DFT results

[DFT (r2SCAN)] LiV3O8 (P21/m), (10-1) surface: specific surface energy = 0.2 J m⁻²
[DFT (r2SCAN)] rhombohedral Hf6C (11-23) surface (R-3): specific surface energy = 2.1 J m⁻²
[r2SCAN+rVV10] AgHg2InSe4 (Cm), (11-1) surface: specific surface energy = 0.3 J m⁻²
[DFT (r2SCAN)] Al2SbP (I-42d), (112) surface: specific surface energy = 0.9 J m⁻²
[DFT (r2SCAN)] monoclinic LaAsP4 (100) surface (P2_1/m): specific surface energy = 0.6 J m⁻²
[r2SCAN+rVV10] monoclinic Ag2SnF8 (001) surface (C2/m): specific surface energy = 0.3 J m⁻²
[DFT (r2SCAN)] orthorhombic NaAlP2S6 (101) surface (Fdd2) (remark: perhaps lowered by a distortion): specific surface energy = 0.3 J m⁻²
[DFT (r2SCAN)] orthorhombic Ti2GaGe3 (110) surface (Amm2): specific surface energy = 1.4 J m⁻²
[DFT (r2SCAN)] monoclinic Pd4Au3 (001) surface (C2/m): specific surface energy = 1.6 J m⁻²
[DFT (r2SCAN)] cubic Pr12Ni6Ge (321) surface (Im-3), treated as non-magnetic (remark: perhaps lowered by a distortion): specific surface energy = 0.9 J m⁻²
[DFT-PBEsol] La4SnBi2 (I-42d), (001) surface: specific surface energy = 0.9 J m⁻²
[DFT (r2SCAN)] tetragonal Zn2SiTe4 (103) surface (I-4) (remark: may be polar): specific surface energy = 0.4 J m⁻²